HfZrTiN₃ (P3m1) / DFT-PBE / lattice constant a: 3.169 Å / lattice constant c: 7.711 Å / density: 8.906 g/cm³ / mean distance to the nearest neighbour: 2.212 Å / shortest distance from N to its first shell of neighbours: 2.162 Å / longest distance from N to its first shell of neighbours: 2.310 Å
BiMnS₃ (C2/m), +1.5% biaxial strain parallel to (010) / rev-vdW-DF2 / lattice constant a: 6.507 Å / lattice constant b: 10.79 Å / lattice constant c: 6.676 Å / density: 5.427 g/cm³ / mean distance to the nearest neighbour: 2.406 Å / shortest distance from Bi to its first shell of neighbours: 2.706 Å
Ga₅AlN₅P (Cm), uniaxial strain ε = -0.5% along [010] / DFT-PBE / lattice constant a: 12.28 Å / lattice constant b: 3.301 Å / lattice constant c: 7.930 Å / density: 5.121 g/cm³ / mean distance to the nearest neighbour: 1.988 Å / shortest distance from N to its first shell of neighbours: 1.927 Å
NbMo3S8 (Imm2) / PBE+D3(BJ) / lattice constant a: 3.189 Å / lattice constant b: 23.82 Å / lattice constant c: 5.527 Å / density: 5.039 g/cm³ / mean distance to the nearest neighbour: 2.408 Å / shortest distance from Nb to its first shell of neighbours: 2.433 Å